formula, symmetry, functional, elastic Debye temperature θD [K]
NbZrCN, P4/mmm, PBEsol, 722.2
MgZn5STe5, P3m1, r2SCAN, 226.4